First-principles data

PBE0-D3(BJ)//ωB97X-D3(BJ) predicts that the gas-phase ligand exchange NbCp(CO)4 + AlCl3 → NbCl(CO)4 + AlCpCl2 (remark: not checked against measurements) has a H(products) − H(reactants) at 298 K of 147.0 kJ/mol. DD-PBE0 on HSE06 geometries gives a complex of substitutional Zr on the Al site and substitutional Si on the Al site in alpha-Al$_{2}$O$_{3}$ (charge -1, spin 1/2, about C1 symmetry, nucleus: O with 4 Al at 1.88 to 1.97 Å, 3.42 Å from the atom with the most spin) (remark: this charge is never the stable one) an isotropic hyperfine parameter a for ¹⁷O of -16.3 MHz, an electron–nuclear dipolar coupling constant T for ¹⁷O (A∥ = A$_{iso}$ + 2T) of -1.44 MHz, a ¹⁷O quadrupole coupling constant of 2.31 MHz and a N↑ − N↓ in the atom's Voronoi cell of 0.021 electrons. HSE06 on r2SCAN geometries predicts that an O atom (bonded to 3 In and 1 Zn; 3.17 Å from the defect) at an O vacancy holding two H (charge 0; as two H on metals; the missing O was bonded to 4 In; nearest metals In at 2.1 Å, In at 2.3 Å, In at 2.4 Å, In at 2.8 Å and Zn at 3.7 Å) in amorphous ternary oxide containing indium and zinc in a mole ratio of 2 to 1 (remark: such values missed their lab check; a learned potential made the glass) has a ¹⁷O C_Q of -2.12 MHz. HSE06 hybrid DFT gives a complex of substitutional Ta on the Hf site and substitutional Ba on the Hf site in monoclinic HfO$_{2}$ (space group P2$_{1}$/c) (charge 0, spin 1/2, about C1 symmetry, nucleus: Hf with 7 O at 2.00 to 2.77 Å, 2.77 Å from the atom with the most spin) (remark: this charge is never the stable one; the isotropic part lacks core polarization) a ¹⁷⁷Hf Fermi contact hyperfine interaction of -15.1 MHz and a ¹⁷⁷Hf dipolar HFC A$_{dip}$ (A∥ = A$_{iso}$ + 2A_dip) of 0.33 MHz. r2SCAN meta-GGA predicts that a Ga atom (bonded to 4 O; 2.84 Å from the defect) at interstitial H (charge -1; as a hydroxyl; nearest metals Zn at 2.5 Å, Zn at 2.5 Å, Zn at 2.7 Å, Ga at 2.8 Å and In at 3.1 Å) in amorphous oxide with a metal composition of In:Ga:Zn = 1:1:2 (remark: not checked against measurements; a learned potential made the glass; it may ionize in a larger cell; metals trap two of the electrons, and in HSE06 such forms are almost never as stable as charge +1; includes a lasting rearrangement of the glass; without the cell's charged background, about 0.2 eV higher per unit of positive charge; with the core hole its sign may differ) has an initial-state chemical shift of the Ga 1s binding energy from its mean in the defect-free film of 0.29 eV and a Ga 1s binding energy shift in the initial-state approximation, relative to the same atom without the defect of -0.12 eV. r2SCAN meta-GGA predicts that an O atom (bonded to 1 In and 3 Zn; 2.52 Å from the defect) at interstitial H (charge -1; as a hydroxyl; nearest metals Zn at 2.4 Å, Zn at 2.4 Å, In at 2.6 Å, Zn at 2.7 Å and In at 2.9 Å) in amorphous ternary oxide containing indium and zinc in a mole ratio of 1 to 5 (remark: not checked against measurements; a learned potential made the glass; it may ionize in a larger cell; metals trap two of the electrons, and in HSE06 such forms are almost never as stable as charge +1; without the cell's charged background, about 0.2 eV higher per unit of positive charge; with the core hole its sign may differ) has an initial-state chemical shift of the O 1s binding energy from its mean in the defect-free film of -0.13 eV and an O 1s binding energy shift in the initial-state approximation, relative to the same atom without the defect of -0.02 eV. r2SCAN meta-GGA gives a Ga atom (neighbours O at 1.82, 1.84 and 1.85 Å; nearest metal In at 2.96 Å; 2.19 Å from the defect) at an O vacancy with one H 4.0 Å away (charge 0; as H on metal; the missing O was bonded to 2 In and 2 Ga; the metals nearest to the vacant site are In at 1.7 Å, Zn at 1.8 Å, Ga at 2.2 Å, Ga at 3.2 Å and Ga at 3.6 Å) in amorphous oxide with a metal composition of In:Ga:Zn = 2:3:1 (remark: not checked against measurements; a learned potential made the glass; it may ionize in a larger cell; this method's Ga and In couplings were 30 to 70% too small in two measured radicals; the isotropic part lacks core polarization; this form is never the stable one in HSE06) an A$_{iso}$(⁶⁹Ga) of 625 MHz, a ⁶⁹Ga principal HFCC (smallest in magnitude) of 581 MHz, an intermediate-magnitude principal value of the ⁶⁹Ga hyperfine tensor of 588 MHz and a largest-magnitude principal component of the gallium-69 hyperfine interaction of 707 MHz. HSE06-D3(BJ)//r2SCAN+rVV10 with a ωB97M-V cluster correction predicts that the etch step (*O)3SiF + HCl(g) → (*O)2SiClF + *OH (HCl breaking the Si-O back bond) on a-SiO$_{2}$ with 4.1 F atoms/nm² (fourfold-coordinated Si, initially 1.56 Å from F and 1.61/1.62/1.64 Å from its O neighbors, 1.64 Å bond dissociates, 1.45 nm² simulation cell) (remark: r2SCAN+rVV10 missed its lab check on barriers; one patch of a glass that a learned potential made; one site of one small amorphous model; the surface is metastable, as it has a lower form) has an intrinsic activation barrier (referenced to the adsorbed reactants) of 1.61 eV, a transition-state energy relative to the separated reactants of 1.31 eV, an activation energy of the reverse reaction of 1.98 eV and an overall reaction barrier, taken as the greatest climb from any state to one after it of 1.61 eV. LAK on r2SCAN geometries predicts that an O atom (bonded to 1 In, 1 Ga and 1 Zn; 2.98 Å from the defect) at interstitial H (charge -1; as a hydroxyl; nearest metals In at 2.6 Å, In at 2.7 Å, Ga at 2.7 Å, In at 2.8 Å and In at 3.0 Å) in amorphous In-Ga-Zn oxide (In:Ga:Zn = 2:1:2) (remark: such values missed their lab check; a learned potential made the glass; it may ionize in a larger cell; metals trap two of the electrons, and in HSE06 such forms are almost never as stable as charge +1; includes a lasting rearrangement of the glass; the sign means little, as η is near 1) has a ¹⁷O C_Q of 2.83 MHz. r2SCAN molecular dynamics gives the recoil ejection of SiF from the surface of Si(111):Cl (1 Cl per top Si) after Cl → F exchange at 5.2 sites/nm² (single 7.684 eV recoil event, entire SiF fragment knocked perpendicularly away from the surface, initially held by 3 Si–Si bonds with its Si atom 2.06 Å lower than the highest atom, lateral cell area 1.15 nm², 0 K) a mag. moment on the SiF (atomic spheres, 113.58 fs) of 0.20 Bohr magnetons. optB88-vdW//rev-vdW-DF2 predicts that Rh(acac)(cod) adsorbed on Rh(111) precovered with 15.9 Zn per nm² (1.57 nm² cell, acac: acetylacetonate, cod: 1,5-cyclooctadiene) (remark: the same calculation in rev-vdW-DF2 missed its lab check on clean surfaces) has an E$_{ad}$ (negative = bound) of -1.08 eV. ωB97M-V/C-PCM//B3LYP-D4 gives the aqueous cleavage of the Si-N bond of Si(OSiH3)(NH2)2-NHSiH3 (a cluster model of silicon oxynitride) by HF with HCl (3 further explicit waters, etchant at 1 mol/L, its parts already together, associative path) (remark: this method missed its lab check) a complexation free energy at 25 °C (reactant complex minus separated reactants) of -34.0 kJ/mol, a free energy of activation from the separated reactants to the first transition state at 25 °C (Si–F bond formation with 4 hydrogen transfers) of -11.8 kJ/mol, a relative free energy ΔG of the adduct IM1 at 25 °C (separated reactants taken as zero) of -98.3 kJ/mol, a relative free energy of TS2 at 25 °C (Si-O bond formation, separated reactants taken as zero) of -73.1 kJ/mol, a second-intermediate free energy referenced to the free reactants (adduct, 25 °C) of -106.3 kJ/mol and a free energy of the third transition state (3 hydrogen transfers) relative to the isolated reactants at 25 °C of -70.5 kJ/mol. harmonic transition-state theory on r2SCAN+rVV10//rev-vdW-DF2 predicts that the reaction C2* → 2 C* on Al/Co-terminated CoAl(110) precovered with 6.6 AlCl per nm² (simulation cell of 0.91 nm² in the surface plane) (remark: the same calculation in rev-vdW-DF2 missed its lab check on clean surfaces' barriers; the slab's lower magnetic state isn't used) has a log10 k$_{f}$(200 °C) in s⁻¹ of -11.7, a log10 k$_{f}$(300 °C) in s⁻¹ of -7.4, a log10 k$_{f}$(400 °C) in s⁻¹ of -4.4 and a log₁₀(k_−1/s⁻¹), reverse step, per site with θ = 1 for each reacting adsorbate, T = 300 °C of -8.9. r2SCAN meta-GGA predicts that polar orthorhombic (Pca21) Hf$_{0.5}$Zr$_{0.5}$O$_{2}$ ((011)-oriented film at +1% epitaxial strain, biaxial, one Hf$_{16}$Zr$_{16}$O$_{64}$ special quasirandom structure, uniform switching through the t-phase) (remark: the same calculation in r2SCAN+rVV10 missed its lab check; real films switch at far lower fields) has a forward intrinsic coercive field (maximum-slope estimate from the switching path) of 13.8 MV/cm and an E$_{c}$,int from the path's maximum slope, backward direction of 13.4 MV/cm. GGA-PBEsol predicts that randomly placed Cl atoms on Rh sites in RhAl (space group Pm-3m) (11.8 per 100 lattice sites, or 24% of the Rh sites) (remark: the lattice partly rebuilt itself on relaxing; a cell changed shape, which a film might not allow; not fully relaxed) has a crystal density of 6.45 g/cm³ and a relative volume difference from the pristine crystal with the same number of sites (uncertain by 0.5 percentage points or more) of 11.9 %. PBEsol ΔSCF on HSE06 geometries predicts that a Ge atom (bonded to 1 H at 1.62 Å and 3 Ge at 2.44 Å; bonded to the added H; 3.9 Å into the Ge from the interface) at interstitial H (charge -1; 5.0 Å into the Ge from the interface) in a stack of GeO$_{2}$/Ge(001) (remark: atoms' shifts narrowly missed their lab check; one small model of the interface) has a ΔBE (Ge 2p, same atom, with defect minus without) of -0.47 eV, an initial-state contribution to the Ge 2p core-level shift relative to the same atom without the defect of -0.52 eV and a final-state term of ΔE$_{B}$(Ge 2p) relative to the same atom in the defect-free model of 0.05 eV.